DFT results

CsPd4Te2 (#65); RPBE (remark: on (010)); areal double-layer capacitance Cdl from DFT-RPBE 11.5 μF/cm²